First-principles data

Formula; Symmetry; Case; Functional; Remark; Result
unmodified AlN (10-10) surface; -; ordered monolayer of C6H6O (R-OH → RO* + H*, R = phenyl, H* on a surface anion), areal density 4.32 nm⁻², 2-molecule supercell; r2SCAN+rVV10 on rev-vdW-DF2 geometries; "this kind of calculation missed its lab check; such changes were mostly too negative"; coating-induced vacuum level shift without band bending -0.37 eV
non-crystalline ZnSnO3; -; reaction Zn-O + H2O → Zn-OH + H-O of one molecule with one Zn-O bond, at one 1.98 Å bond picked for a low product, with the attacked Zn bonded to 5 O, and the leaving O to 2 Zn and 2 Sn at angles of 94°, 102° and 108° to the bond, before the molecule comes; r2SCAN+rVV10; a learned potential made the glass; "net Bader charge of the zinc atom under attack 1.31 e; leaving O Bader charge -1.26 e"
4H-SiC; -; carbon antisite on the silicon site neighboring a vanadium atom occupying a silicon lattice site, 4H polytype, charge 0, spin 1/2, on the quasi-cubic site of Si and the quasi-cubic site of Si, about C1 symmetry, nucleus: C with 1 C at 1.62 Å, 2 Si at 1.93 to 1.94 Å and 1 V at 1.99 Å, 1.99 Å from the atom with the most spin; r2SCAN on HSE06 geometries; in a test radical the isotropic part was over 25% off the all-electron value; "isotropic HFCC for ¹³C -19.6 MHz; ¹³C anisotropic hyperfine parameter b (A∥ = a + 2b) -1.14 MHz"
hexagonal VN; P-6m2; chlorine interstitial defect (Cl_i), Cl on the N site with the host atom pushed off it, p(Cl2) = 1 bar, assuming no compound formation; PBEsol on rescaled r2SCAN geometries; "not checked against measurements; the lowest interstitial has a host atom off its site, which may take a high barrier to reach; in the undisturbed crystal it would dissolve less, bind to vacancies much more strongly and perhaps move faster; the small cell strains the interstitial, raising its energy"; "log10 of the chlorine solubility (atoms per host atom) at 100 °C -117.1; log10 of the chlorine solubility (atoms per host atom) at 400 °C -67.0; log10 of the chlorine solubility (atoms per host atom) at 800 °C -43.8"
ordered Hf0.5Zr0.5O2; Pc; silicon–vacancy defect pair (Si_Hf–Vac_O), at an O site coordinated by 2 Hf and 1 Zr (mean distance 2.11 Å), magnetic moment 1 μB in charge state +1 and 0 μB in charge state 0, metastable configuration in charge state +1; HISS; "it has rearranged away from the named sites; one charge is never the lowest (negative U); the host also self-traps holes; such barriers missed their lab check, and real ones can be far lower"; "E_b,p (classical, CC diagram, q = 0 before capture) 0.75 eV; Marcus barrier for hole capture in charge state 0 0.53 eV"
(100) surface of molybdenum, initially bare, with 5.1 sulfur atoms added per square nanometer; -; recoil ejection of S from the surface, T = 0 K, cell area A = 0.79 nm², outward recoil ⊥ surface, outermost S bound to 5 substrate Mo atoms; r2SCAN; -; "mean d_S-Mo to the surface prior to the kick 2.49 Å; pre-kick Bader charge of the kicked S -0.97 e; mean Bader charge ⟨q_Mo⟩ of its bonding partners before the recoil 0.28 e"
zinc-blende InP; F-43m; Co on In's site, charge -1, 3 unpaired electrons; r2SCAN + T-matrix; "not checked against measurements; the defect's scattering is probably a little low; a charged defect's resonance can depend on the cell's size; leaves out scattering by the defect's spin or reorientation"; lowest resonance frequency in phonon scattering from the phase shifts, including broad resonances 3.0 THz
a-In–Ga–Zn–O with cation ratio In:Ga:Zn = 2:3:1; -; "In atom (with a share of the trapped electrons; neighbours O at 2.08, 2.12, 2.12 and 2.36 Å; nearest metal Zn at 2.53 Å; 2.2 Å from the defect) at an O vacancy with one H 2.9 Å away (charge -1; as H on metal; the missing O was bonded to 2 In and 2 Ga; the metals nearest to the vacant site are Zn at 0.9 Å, In at 2.2 Å, In at 2.4 Å, Ga at 2.6 Å and Zn at 3.4 Å)"; r2SCAN; "a learned potential made the glass; metals trap two of the electrons, and in HSE06 such forms are almost never as stable as charge +1"; increase in s-electron count within the atomic sphere relative to the same atom without the defect 0.12
bare bixbyite In2O3(111); -; "F atom (bonded to Mo, and to In of the surface; one of 2 alike) of intact adsorbed MoF6, coverage 0.56 per nm²"; HSE06 ΔSCF on r2SCAN+rVV10 geometries; "not checked against measurements; partly dissociated, with a bond stretched by over 18%; at best metastable, as a reacted form is lower; a bond of the surface opens"; ΔBE(F 1s) vs. F bonded to Mo in MoF6(g) -4.20 eV
dissociation of adsorbed H2 into 2 adsorbed H on Rh(211) precovered with 2.2 hexafluoroacetylacetonate per nm²; -; 1.78 nm² cell, hfac: hexafluoroacetylacetonate; harmonic transition-state theory on optB88-vdW//rev-vdW-DF2; "the same calculation in rev-vdW-DF2 missed its lab check on clean surfaces' barriers; the layer rearranges into a lower form than its reference; the search may have missed a lower arrangement of the layer"; log10(k_rev/s⁻¹) at 300 °C, per site at unit coverages 8.0
hydroxylated monoclinic HfO2(-111), with 2.3 terminal OH and 2.3 bridging OH per nm²; -; reaction O-H* + TaCl5 → O-TaCl4* + HCl (first ligand exchange), 1.31 nm² cell; RPBE//r2SCAN+rVV10; "r2SCAN+rVV10 missed its lab check on barriers; other bonds change too; the path ends above the lowest product, and the step's own rise may be far lower; the saddle may be that of another motion"; overall barrier height, largest energy difference between any state and a later, higher one, counting desorption 1.24 eV
a-In-Ga-O (In:Ga = 1:5) containing an O_i defect; -; at a site where it rests at charge 0 as a peroxide ion, with O bonded to Ga at 1.87 Å, Ga at 2.12 Å, and O bonded to Ga at 1.89 Å, Fermi level at the conduction band minimum, against ½O2; DD-PBE0; "a learned potential made the glass; not checked against measurements, and a related check on crystals missed; one site in one model; includes a lasting rearrangement of the glass"; energy of formation for charge state -2 -2.93 eV